Crystal; Space group; Case; Theory; Result
InScSe3; I-4m2; biaxially strained by +3% in the (001) plane, cell otherwise fixed; DFT-PBEsol; "E_strain 16.45 meV/atom; mean in-plane stress σ∥ (positive = tensile) 3.304 GPa"
Ni2Cu3; C2/m; +2.4% biaxial strain in the (001) plane, other dimensions held; EAM (force field); "E_strain 13.48 meV/atom; mean in-plane stress σ∥ (positive = tensile) 7.326 GPa"
GaIn5Te2Se4; P3m1; under biaxial strain of +2.4% in the (0001) plane; PBE+D3(BJ); "E_strain 7.039 meV/atom; mean in-plane stress σ∥ (positive = tensile) 1.510 GPa"
SnSe2; -; two-dimensional structure, +3% in-plane biaxial strain; SCAN; "E_strain 18.37 meV/atom; mean in-plane 2D stress (positive = tensile) 2.061 N/m"
alpha-GaPO4; -; biaxially strained by +3.6% in the (0001) plane, cell otherwise fixed; DFT (LDA); "E_strain 6.239 meV/atom; mean in-plane stress σ∥ (positive = tensile) 2.577 GPa"
willemite-II Si3N4; -; under biaxial strain of -1.2% in the (111) plane; PET-OMAD-S (machine-learned potential); "E_strain 5.231 meV/atom; mean in-plane stress σ∥ (positive = tensile) -7.344 GPa"
SnSi5Ge6; Cm; +1.2% uniaxial deformation along [100]; GFN1-xTB (tight binding); "E_strain 1.171 meV/atom; uniaxial stress (+ tensile, − compressive) 1.297 GPa"
inverse spinel SnMg2O4; Imma; [010]–[001] shear strain: +1.5%; DFT-PBE; "E_strain 0.794 meV/atom; shearing stress 1.421 GPa"